First-principles data

Task: estimate the r2SCAN result for Sr3Sn4 (Cmcm, #63).
Answer: rms Fermi velocity 3.86 10⁵ m/s, plasma energy along the a direction 2.79 eV, plasma energy along the b direction 1.56 eV and plasma frequency for light polarized along c 2.20 eV

Task: estimate the r2SCAN result for rock-salt HfN (Fm-3m).
Answer: rms Fermi velocity 11.36 10⁵ m/s, plasma energy along the a direction 9.35 eV, plasma energy along the b direction 9.35 eV and plasma frequency for light polarized along c 9.35 eV

Task: estimate the r2SCAN result for CaMg2Au4 (I4/mmm, #139).
Answer: rms Fermi velocity 8.76 10⁵ m/s, plasma energy along the a direction 5.59 eV, plasma energy along the b direction 5.59 eV and plasma frequency for light polarized along c 5.14 eV

Q: What does r2SCAN give for Nb4Re2N (Fd-3m, #227)?
A: The rms Fermi velocity is 1.98 10⁵ m/s, the plasma energy along the a direction is 2.59 eV, the plasma energy along the b direction is 2.59 eV and the plasma frequency for light polarized along c is 2.59 eV.

Task: estimate the r2SCAN result for ScPd (Fm-3m, #225).
Answer: rms Fermi velocity 5.44 10⁵ m/s, plasma energy along the a direction 5.46 eV, plasma energy along the b direction 5.46 eV and plasma frequency for light polarized along c 5.46 eV

Q: What does r2SCAN give for YAg4Zn2 (I4/mmm, #139)?
A: The rms Fermi velocity is 6.52 10⁵ m/s, the plasma energy along the a direction is 5.45 eV, the plasma energy along the b direction is 5.45 eV and the plasma frequency for light polarized along c is 5.17 eV.

Task: estimate the r2SCAN result for Hf2BN (Cmcm, #63).
Answer: rms Fermi velocity 6.15 10⁵ m/s, plasma energy along the a direction 4.23 eV, plasma energy along the b direction 3.78 eV and plasma frequency for light polarized along c 4.79 eV

Task: estimate the r2SCAN result for Pt5HgP (P4/mmm, #123).
Answer: rms Fermi velocity 5.39 10⁵ m/s, plasma energy along the a direction 4.59 eV, plasma energy along the b direction 4.59 eV and plasma frequency for light polarized along c 3.95 eV